Calculated properties

We ran r²SCAN on tetragonal SiO2 (silica) in I4/mmm, No. 139 (-3% strain along the [100] axis, no transverse cell relaxation) and found that its average nearest-neighbour interatomic distance is 1.596 angstrom, its d_min(Si–first shell) is 1.593 angstrom and its longest Si–neighbour distance in the first coordination sphere is 1.603 angstrom. When trigonal Ti3Ta3Al2C4 in P-3m1, No. 164 is calculated with SevenNet-l3i5 (machine-learned potential), the mean atomic volume is 13.1 Å³ per atom. We ran PET-OMat-S (machine-learned potential) on Ge2BiSb3Te8 in Cm and found that its lowest ω_opt(Γ) (< 0 if imaginary) is 13.81 cm-1. When tetragonal ZnAl2SiO6 in P4/mmm, No. 123 is calculated with r²SCAN, the theoretical band-gap energy is 0.00 eV. When MgZn2O3 in P63mc (+3% biaxial strain in the (10-10) plane, other dimensions held) is calculated with rigid-ion Morse (force field), the strain energy per atom is 17.91 meV atom⁻¹ and the average in-plane stress (σxx + σyy)/2 (tensile > 0) is 7.628 GPa. We ran PBE+D3(BJ) on orthorhombic W3MoSe6Te2 in Pmm2, No. 25 and found that its theoretical Eg^dir is 0.850 eV. When tetragonal Sr2BiNbO6 in P4/mmm, No. 123 is calculated with MACE-MPA-0 (machine-learned potential) (remark: without LO-TO splitting), the highest-frequency Γ mode without LO–TO splitting is 681 cm-1. We ran GGA-PBE on rhombohedral Zn2HfSiO6 in R3, No. 146 and found that its average electron effective mass is 0.36 mₑ. As measured, unstrained SiC (α, P63mc) has an electron mass of 0.6 m_e (averaged effective mass). We ran GFN1-xTB (tight binding) on 19H-silicon carbide (under uniaxial strain of +1.5% in the [0001] direction) and found that its average electron effective mass is 0.62 mₑ. We ran GGA-PBEsol on orthorhombic Hf3ZrO8 in Amm2, No. 38 (under uniaxial strain of -1.6% in the [100] direction) and found that its mean atomic volume is 10.9 Å³ per atom. When MnFeNi2 in P4/mmm (-1% biaxial strain in the (001) plane) is calculated with MEAM (force field), the strain energy per atom is 1.600 meV atom⁻¹ and the average in-plane stress (σxx + σyy)/2 (tensile > 0) is -2.231 GPa. When orthorhombic ScSn2BiO6 in Imm2, No. 44 (under 2 GPa) is calculated with MACE-MPA-0+D3(BJ) (machine-learned potential), the mean atomic volume is 14.8 Å³ per atom.